Computed values

Ag2Nb(S2)(P2S6) (space group Pnma) by vdW-DF-cx => formation energy -0.4 eV atom⁻¹